DFT results

HSE06@PBE predicts that a neutral O vacancy (next to 2 Al and 1 Ga) in InGa2AlO6 in Cm (30-atom cell) has a calculated largest gap near EF of 1.793 eV and a calculated occupied-unoccupied gap of 1.793 eV.

HSE predicts that LiNaClBr in R3m (under -1.5% of biaxial strain in the (0001) plane) has a calculated largest gap near EF of 5.681 eV and a calculated occupied-unoccupied gap of 5.681 eV.